DFT (LDA) gives TiV3Co4Si4 (Pm) (+1.6% uniaxial strain along [100], other dimensions held) a density of states within about 0.4 eV of the Fermi energy of 0.772 states/eV per atom.